PET-OMAD-S+D3(BJ) (machine-learned potential) predicts that Ga$_{7}$AlP$_{3}$As$_{5}$ (Cm) ((001) biaxial strain, ε = -0.8%) has a volume of 21 Å³/atom.
PBE predicts that a two-dimensional crystal of VSnSe$_{4}$ (vanadium tin selenide) (remark: doubtful) has a magnetization M of 0.2 μ_B/atom.